## Ga3Y (Pm-3m, No. 221), -1% biaxial strain in the (001) plane
PET-MAD-S 1.6 (machine-learned potential) results
energy relative to the unstrained cell: 1.694 meV/atom
mean in-plane stress, positive in tension: -1.439 GPa

## Ca3OSi (Imma, No. 74), -4.5% biaxial strain in the (010) plane
DFT (PBEsol) results
energy relative to the unstrained cell: 44.98 meV/atom
mean in-plane stress, positive in tension: -8.719 GPa

## phenacite-type zinc germanate, -1% uniaxial strain along [0001]
r2SCAN+D3(BJ) results
energy relative to the unstrained cell: 0.689 meV/atom
uniaxial stress, positive in tension: -1.675 GPa

## FeMnPtTi (F-43m, No. 216), +2.25% biaxial strain in the (001) plane, other dimensions held
MACE-MPA-0 (machine-learned potential) results
energy relative to the unstrained cell: 15.01 meV/atom
mean in-plane stress, positive in tension: 7.095 GPa

## TiPtSi2 (Pmmm), -3% uniaxial strain along [010], other dimensions held
PET-MAD-S 1.6 (machine-learned potential) results
remark: doubtful: it relaxed to a cell whose proportions differ from the given one's by over 8%
energy relative to the unstrained cell: 9.406 meV/atom
uniaxial stress, positive in tension: -7.482 GPa

## MgLa3Ru (Pm-3m), +0.5% biaxial strain in the (001) plane
PET-MAD-S 1.6 (machine-learned potential) results
energy relative to the unstrained cell: 0.222 meV/atom
mean in-plane stress, positive in tension: 0.209 GPa

## B3InN4 (Amm2, No. 38), +1.5% biaxial strain in the (010) plane
GFN1-xTB (tight binding) results
remark: doubtful: it relaxed to a cell whose proportions differ from the given one's by over 8%
energy relative to the unstrained cell: 7.571 meV/atom
mean in-plane stress, positive in tension: 6.598 GPa

## Cd4SSe2Te (P-4m2, No. 115), -1% uniaxial strain along [001]
Stillinger-Weber (force field) results
energy relative to the unstrained cell: 0.545 meV/atom
uniaxial stress, positive in tension: -0.609 GPa

## MoNb2P5Ta2 (P-6m2, No. 187), -2.25% uniaxial strain along [11-20], other dimensions held
PET-OMat-S (machine-learned potential) results
energy relative to the unstrained cell: 7.034 meV/atom
uniaxial stress, positive in tension: -6.595 GPa

## Ti4SnS10 (C2/m), +3.6% biaxial strain in the (001) plane
r2SCAN+D3(BJ) results
energy relative to the unstrained cell: 13.92 meV/atom
mean in-plane stress, positive in tension: 3.028 GPa

## BaCuOS (Pmmm, No. 47), +1.5% uniaxial strain along [001]
MACE-MPA-0 (machine-learned potential) results
energy relative to the unstrained cell: 0.786 meV/atom
uniaxial stress, positive in tension: 0.803 GPa

## ZrSe3 (P21/m), +2.25% shear strain between [010] and [100]
r2SCAN+D3(BJ) results
energy relative to the unstrained cell: 1.007 meV/atom
shear stress: 0.602 GPa